Computed values

According to r²SCAN, platinum at the [11̄0] tilt Σ11 (113) symmetric coincidence-site-lattice grain boundary in FCC Ir (substituting on the most compressed Ir site, one solute atom per 0.86 nm²) (remark: this method missed its lab check) has an energy change on moving the solute from a substitutional site in bulk Ir to the segregation site of 0.01 eV.